First-principles data

As measured, CdSnP2 (I-42d) has a refractive index of 3.1 (chalcopyrite, at 1600 nm).
Q: What does HSEsol give for chalcopyrite CdSnP2 (remark: of the electrons alone, at long wavelengths)?
A: The real part of the refractive index is 3.14 and the birefringence is 0.0334.

Q: What does RPBE give for bismuthinite (Bi2S3) [Pnma] (remark: it relaxed far from the starting structure; of the electrons alone, at long wavelengths)?
A: The real part of the refractive index is 2.69 and the birefringence is 1.23.

As measured, AlP (F-43m) has a refractive index of 3.03 (near the band gap wavelength).
Task: estimate the r2SCAN0 result for zinc-blende AlP [F-43m] (remark: of the electrons alone, at long wavelengths).
Answer: real part of the refractive index 2.61 and birefringence 0.000

In the lab, Ca4GdO(BO3)3 (Cm) shows a size of the birefringence of 0.033 (single crystal, at 1064 nm).
Q: What does PBE give for monoclinic Ca4GdO(BO3)3 [Cm] (remark: of the electrons alone, at long wavelengths)?
A: The real part of the refractive index is 1.80 and the birefringence is 0.0355.